[r²SCAN] tetragonal Mg5Pd2AuIn2 in P4/mbm: reflectance at 450 nm = 76 %, reflectance at 550 nm = 83 %, reflectance at 633 nm = 84 %, reflectance at 650 nm = 84 %
[r²SCAN] rhombohedral Sc3RhZn8 in R3m: unscreened intraband plasma energy = 2.56 eV, lowest principal unscreened plasma frequency = 1.67 eV, lowest volume plasmon energy Ep = 13.63 eV, plasmonic FOM (−Re ε/Im ε) at 633 nm = 0.14, solar-weighted absorptance of an optically thick sample = 42 %, daylight transmission at 10 nm thickness = 26 %
[r²SCAN+rVV10] monoclinic Ag2PoSe3 in C2/c: electronic density of states at the Fermi level N(EF) = 0.14 per eV per atom
[r²SCAN+rVV10] monoclinic RbYGeS4 in P21/m: n(S 3p) per atom summed over filled states = 4.7, centroid of the occupied S 3p PDOS (E_VBM = 0) = -2.01 eV
[r²SCAN] rhombohedral Ba2Pd6GeB in R-3m: color coordinate L* = 77, CIE a* = -3, colour coordinate b* = 10, CIE 1976 a,b chroma = 10
[r²SCAN] Ho5Ir3 in P63/mcm: distance between the nearest holmium and iridium atoms = 2.82 Å
[r²SCAN] tetragonal FeRu3Al4 in I4/mmm: shear modulus = 107 GPa, Young's modulus (Y) = 271 GPa, Poisson's ratio ν = 0.27, D_calc = 7.35 g/cm^3, inverse volume compressibility = 195 GPa, universal anisotropy factor AU = 0.13
[r²SCAN+rVV10] Ba2Cu2ZrSe5 in C2/m: stiffness matrix element C46 = 5.1 GPa
[r²SCAN] tetragonal Y2Pd5In in I4mm: electronic density of states at the Fermi level N(EF) = 0.38 per eV per atom
[r²SCAN+U] CaCoP4O12 in C2/c: energy above the ground-state hull = 0.0 meV atom⁻¹, D_calc = 2.97 g/cm^3
[r²SCAN+U] trigonal FeRhSbO6 in P-31c: electronic density of states at the Fermi level N(EF) = 0.25 per eV per atom
[r²SCAN+rVV10] C8H20Cl2CoN4O4 in P-1: VB1–VB2 splitting in the spin channel of the VBM = 0.00 eV, energy distance to the opposite-spin VBM = 0.09 eV
[r²SCAN shifted to the HSE06 gap] tetragonal BaY2MnS5 in I4/mcm: long-wavelength refractive index = 2.55, high-frequency dielectric constant ε∞ = 6.52, refractive index n (λ = 589 nm) = 2.76, long-wavelength refractive-index anisotropy = 0.040, birefringence at a wavelength of 589 nm = 0.060, direct-transition absorption onset at α = 1 × 10⁴ cm⁻¹ = 2.50 eV
[r²SCAN] orthorhombic RbBrO4 in Pnma: effective mass of electrons = 0.84 mₑ
[r²SCAN] La3Pt7B2 in R-3m: interband contribution to ε2 at 3 eV = 15, interband contribution to ε2 at 5 eV = 8.3
[r²SCAN+rVV10] rhombohedral Y2InP in R-3m: n(Y 4d) per atom summed over filled states = 2.0, n(In 5s) per atom summed over filled states = 1.3, DOS-weighted average of E − EF over occupied In 5s states = -5.14 eV, n(In 5p) per atom summed over filled states = 2.2, DOS-weighted average of E − EF over occupied In 5p states = -1.34 eV, n(P 3p) per atom summed over filled states = 3.9